{"formula": "NH₂/H-terminated AlN(101̄0) (one NH₂ on each top-layer Al, one H on each top-layer N)", "case": "C atom (in C9H24HfN3; bonded to 3 H and C; one of 3 alike) of the adsorbed product of the step N-H* + Hf(NEtMe)4 → N-Hf(NEtMe)3* + HNEtMe, coverage 1.08 per nm²", "xc": "PBEsol ΔSCF on r²SCAN+rVV10 geometries", "remark": "not checked against measurements; the product may have lower forms", "C 1s photoelectron peak shift on the binding-energy scale, taking C bonded to 3 H and one C in vapor-phase TEMAH as zero [eV]": -1.56}
{"formula": "dipolar dissociation (DD) channel e⁻ + CH₃ → H⁻ + [CH₂]⁺ + e⁻ (gas phase)", "xc": "r²SCAN-D4//ωB97X-D3(BJ)", "remark": "not checked against measurements", "0 K thermochemical threshold energy [eV]": 14.55}
{"formula": "isolated system of one neutral sulfur atom and one neutral barium atom", "case": "lowest electronic state found", "xc": "scalar-relativistic r²SCAN", "energy of the HOMO with the atoms 0.25 Å apart [eV]": -3.86, "energy of the HOMO with the atoms 0.3 Å apart [eV]": -3.35, "energy of the HOMO with the atoms 0.35 Å apart [eV]": -3.71, "energy of the HOMO with the atoms 0.4 Å apart [eV]": -3.86, "energy of the HOMO with the atoms 0.45 Å apart [eV]": -3.82, "energy of the HOMO with the atoms 0.5 Å apart [eV]": -4.09}
{"formula": "CNC(CH₃)(O)NC(ads) → CNC(CH₃)NC(ads) + O(ads) on the Ni(111) surface", "xc": "r²SCAN+rVV10//rev-vdW-DF2", "remark": "not checked against measurements", "ΔE_rxn (species adsorbed separately) [eV]": -1.32}
{"formula": "beta-Si₃N₄", "sg": "#176", "case": "O in an interstitial position, charge 0, Cs symmetry, atom: the defect's O, with 1 N and 1 Si as neighbours", "xc": "r²SCAN", "N–O–Si bond angle [degrees]": 68}
{"formula": "GeP3", "sg": "R-3m", "case": "r2SCAN structure", "xc": "HSE06 + Boltzmann transport with a constant relaxation time", "remark": "the same calculation in r2SCAN missed its lab check on Hall coefficients for a constant mean free path", "ordinary Hall coefficient for B ∥ a and ωcτ ≪ 1 at 295 K (RH < 0 for electrons) [×10⁻¹⁰ m³/C]": -5.58, "295 K low-field ordinary Hall coefficient (B along c, electrons negative, holes positive) [×10⁻¹⁰ m³/C]": -4.82, "ordinary RH at 295 K (low-field limit, directional average, negative if electron-like) [×10⁻¹⁰ m³/C]": -5.32}
{"formula": "the gas-phase ion-pair formation e⁻ + GaCl2(AsH3) → GaCl2⁻ + AsH3⁺ + e⁻", "xc": "PBE0-D3(BJ)//ωB97X-D3(BJ)", "remark": "not checked against measurements", "0 K thermochemical threshold energy [eV]": 7.12}
{"formula": "hexagonal GaN", "case": "Ca incorporated on the Ga sublattice, charge -1", "xc": "PBEsol", "d(Ca–N) for the 3 closest N atoms [Å]": 2.19, "force constant k of the Ca–N stretch (3 nearest N atoms) [eV/Å²]": 8.4, "Ca–N distance (4th nearest N atom) [Å]": 2.22, "spring constant along the line from calcium to the 4th closest nitrogen atom [eV/Å²]": 7.2}